Simulation summary

Crystal	Case	Theory	Remark	Result
zinc at the coincidence-lattice interface of copper (111) with the oxygen-terminated (0001) face of α-quartz SiO₂	Γ = 1/0.66 atoms/nm², 4:1 interface supercell, twisted by 0°, SiO₂ lattice strained 2.8% and 2.8%	r2SCAN	this method missed its lab check; an idealized interface, with no sites tried inside the SiO2; the conductor would break within itself first; the bare oxygen-rich face may have a lower form	Rice-Wang ΔW_sep per solute, solute retained on the cleaved Cu surface (< 0 embrittling) -0.17 eV; areal change in interface separation energy caused by the solute, solute left on the Cu surface -0.04 J m⁻²
S at the Rh(111)/α-Al₂O₃(0001) coincidence interface with Al-terminated α-Al₂O₃	Γ = 1/0.75 atoms/nm², 3:1 interface supercell, twisted by 30°, Al₂O₃ lattice strained -2.2% and -2.2%	r2SCAN	this method missed its lab check; an idealized interface, with no sites tried inside the Al2O3; the cell's two interfaces act on each other across the thin layer; the host has moments that may be an artifact	Rice-Wang ΔW_sep per solute, solute retained on the cleaved Rh surface (< 0 embrittling) -2.38 eV; areal change in interface separation energy caused by the solute, solute left on the Rh surface -0.51 J m⁻²
C at the coincidence interface of Ir(111) with Ta-terminated WC-type TaN(0001)	one solute atom per 1.02 nm², matched at 16:13 surface cells, rotated by 13.9°, TaN strained by 2.7% and 2.7%	PBEsol	the same calculation in r2SCAN missed its lab check; an idealized interface, with no sites tried inside the TaN; the conductor would break within itself first	Rice-Wang ΔW_sep per solute, solute retained on the cleaved Ir surface (< 0 embrittling) -0.10 eV
Pd at the fcc Cu Σ5 (310)[001] symmetric tilt GB	one segregated atom for every 0.81 nm² of boundary	r2SCAN	only its sign was checked against measurements	Rice-Wang ΔW_sep per solute, most favorable free-surface site on either side of the fracture (< 0 embrittling) 0.35 eV; Δ(2γ_int), solute at its most stable site on either fracture surface 0.07 J m⁻²